When orthorhombic PtBaGe3 (Fmm2, no. 42) is calculated with GGA-PBEsol, the D(E) averaged from about 0.4 eV below to about 0.4 eV above EF is 0.328 states/eV per atom. We ran r2SCAN+D3(BJ)-ATM on a neutral arsenic-on-phosphorus antisite (As_{P}) (site 2 of 7) in rhombohedral Al3In5P7As (R3m, no. 160) (64-atom host supercell, chemical potentials taken from the elemental phases) and found that its formation energy is 0.18 eV. When niobium on the silicon site (Nb_{Si}) in beta-Si3N4 (P63/m, no. 176) (16.7% Nb substitution) is calculated with r2SCAN+rVV10 (remark: doubtful), the total spin moment per cell is 0.250 Bohr magnetons. When nitrogen on the sulfur site (N_{S}) (2-fold site) in monoclinic AlInS2 (C2/m, no. 12) (1 out of 16) is calculated with r2SCAN+SOC, the D(E) averaged from about 0.4 eV below to about 0.4 eV above EF is 0.089 states/eV per atom.